Formula & Space group & System & Theory & Remark & Energy of substitution [eV] \\
\hline
Ge3Si & Pmma & As at the Ge position (site 1 of 3), 1 of 24 replaced & r2SCAN+SOC & - & 0.63 \\
Hf3Si2 & P4/mbm & Ge substituting for Si, 1 in 12 & SevenNet-0 (machine-learned potential) & - & 0.26 \\
Ba4AgIn & P4/mmm & Cu at the Ag position, 1 of 4 replaced & HSE06 & - & 0.58 \\
wadsleyite (dimagnesium silicate) & - & Na at the Mg position (site 1 of 3), 1 of 8 replaced & MS-PBEl & doubtful: it includes the strain energy of another functional's geometry & 4.44 \\
CaAu2Zn2Ga2 & R-3m & Ag substituting for Zn, 1 in 8 & LDA & doubtful: it includes the strain energy of another functional's geometry & -0.05 \\
La2Pd3InSi4 & P-4m2 & Ag at the Pd position (5-fold site), 1 of 12 replaced & MS-PBEl & doubtful: it includes the strain energy of another functional's geometry & 1.79 \\
Hf2Pd3In & P-3m1 & Cd at the In position, 1 of 6 replaced & SG4 & doubtful: it includes the strain energy of another functional's geometry & 0.37 \\
CsRbAuP & P2_1/m & Ba at the Rb position, 1 of 8 replaced & LDA & doubtful: it includes the strain energy of another functional's geometry & -0.35 \\
Mg6CdZnO8 & Cmmm & Sb substituting for Mg (site 2 of 2), 1 in 12 & r2SCAN & - & 8.16 \\
In2AlN3 & P63mc & Ge substituting for Al, 1 in 8 & vdW-DF2 & doubtful & 3.28 \\
Ba2SrGa & P4/mmm & K substituting for Ba, 1 in 16 & r2SCAN & - & 0.82 \\
In3GaPSb3 & P1 & Sn at the P position, 1 of 4 replaced & PET-OMat-S+D3(BJ) (machine-learned potential) & - & 0.78 \\
InGa3N4 & Pmm2 & C at the N position (next to 2 Ga and 2 In), 1 of 16 replaced & r2SCAN & - & 3.17 \\
cubic rubidium trifluorocadmate & Pm-3m & Ga at the Cd position, 1 of 7 replaced & r2SCAN & - & 0.20 \\
MgLa4N & P-1 & C at the N position, 1 of 6 replaced & PBEsol & - & 2.58 \\
L12 NbRu3 & - & Pb at the Ru position, 1 of 24 replaced & r2SCAN & doubtful & 0.75 \\